Computed values

r²SCAN gives SrCaMgPAs in #36 a mean electronic relative permittivity of 7.306 and a long-wavelength refractive index (mean over directions) of 2.703.

r²SCAN gives Na<sub>3</sub>LiSn<sub>2</sub>O<sub>6</sub> in #1 a mean electronic relative permittivity of 2.945 and a long-wavelength refractive index (mean over directions) of 1.716.

r²SCAN predicts that Ag<sub>5</sub>ScF<sub>8</sub> in #12 has a mean electronic relative permittivity of 3.044 and a long-wavelength refractive index (mean over directions) of 1.745.

r²SCAN+D4 gives KCN in #62 a mean electronic relative permittivity of 1.548 and a long-wavelength refractive index (mean over directions) of 1.244. In the lab, KCN (cubic, Fm-3m) shows a refractive index of 1.41 (at 589 nm).

GGA-PBEsol gives In<sub>2</sub>AlAs<sub>2</sub>P in #8 (remark: doubtful) a mean electronic relative permittivity of 11.83, a mean lattice thermal conductivity at 300 K of 17.02 W/(m K), a mean lattice thermal conductivity at 300 K with a single isotope of each element of 17.05 W/(m K) and a long-wavelength refractive index (mean over directions) of 3.439.

GGA-PBEsol gives Cd<sub>2</sub>Mg<sub>2</sub>SeTe<sub>3</sub> in #25 (remark: doubtful) a mean electronic relative permittivity of 6.828, a mean lattice thermal conductivity at 300 K of 4.071 W/(m K), a mean lattice thermal conductivity at 300 K with a single isotope of each element of 4.145 W/(m K) and a long-wavelength refractive index (mean over directions) of 2.613.

r²SCAN+D3(BJ) predicts that Li<sub>2</sub>CdSnS<sub>4</sub> in #121 has a mean electronic relative permittivity of 4.689, a long-wavelength refractive index (mean over directions) of 2.166 and a birefringence (extraordinary less ordinary index) of -0.088.

LDA gives Zn<sub>2</sub>OS in #59 a mean electronic relative permittivity of 7.788 and a long-wavelength refractive index (mean over directions) of 2.791.

r²SCAN gives VNO5 in P4/nmm a mean electronic relative permittivity of 4.645 and a long-wavelength refractive index (mean over directions) of 2.155.

GGA-PBEsol predicts that SrPdF<sub>6</sub> in #225 (biaxially strained by +2% in the (001) plane) has a mean electronic relative permittivity of 2.233, a long-wavelength refractive index (mean over directions) of 1.494 and a birefringence (extraordinary less ordinary index) of 0.005.

GGA-PBEsol gives CdHgZn<sub>2</sub>S<sub>4</sub> in #156 (remark: doubtful) a mean electronic relative permittivity of 7.158, a mean lattice thermal conductivity at 300 K of 2.768 W/(m K), a lattice thermal conductivity across the c axis at 300 K of 3.398 W/(m K), a lattice thermal conductivity along the c axis at 300 K of 1.508 W/(m K), a mean lattice thermal conductivity at 300 K with a single isotope of each element of 2.826 W/(m K) and a long-wavelength refractive index (mean over directions) of 2.675.

r²SCAN+D3(BJ)-ATM gives HfO<sub>2</sub> in #12 a mean electronic relative permittivity of 3.735 and a long-wavelength refractive index (mean over directions) of 1.933. When HfO2 (phase not stated) is measured, the electronic permittivity is 4 (from refractive index squared) and the refractive index is 1.95 (infrared).

GGA-PBEsol gives Lu<sub>3</sub>ScSe<sub>3</sub>O<sub>4</sub> in #38 (remark: doubtful: the k-mesh, or the interpolation on it, may be too coarse) a mean electronic relative permittivity of 21.35.

r²SCAN gives Rb<sub>2</sub>SrSn<sub>2</sub>Se<sub>4</sub> in #12 (remark: doubtful) a mean electronic relative permittivity of 6.426 and a long-wavelength refractive index (mean over directions) of 2.535.

r²SCAN gives AuAlS<sub>2</sub> in #15 a mean electronic relative permittivity of 7.694 and a long-wavelength refractive index (mean over directions) of 2.774.

r²SCAN+D3(BJ)-ATM predicts that Ag2SnF6 in P-31m has a mean electronic relative permittivity of 2.661 and a long-wavelength refractive index (mean over directions) of 1.631.